DFT results

| Formula | Space group | Functional | Calculated band gap [eV] |
|---|---|---|---|
| MgAl7 | Fm-3m | DFT-r2SCAN | 0.00 |
| Cl4F2K2Ru | C2/m | DFT-HSE06 | 2.41 |
| NiPdSc4 | F-43m | DFT-r2SCAN | 0.00 |
| LaAcPa2O8 | I-4m2 | DFT-HSE06 | 4.28 |
| CoSbY | Pnma | DFT-r2SCAN | 0.00 |
| rubidium tungstate | C2/m | GW (G0W0 from r²SCAN) | 7.31 |
| rhombohedral Ca3SiO5 | R3m | DFT-r2SCAN | 3.84 |
| Ba4Hf3O12Ti | Amm2 | DFT-HSE06 | 4.51 |